Calculated properties

ReSe₂Cl₁₂ [Fdd2]; HSE06; theoretical Eg^dir: 2.62 eV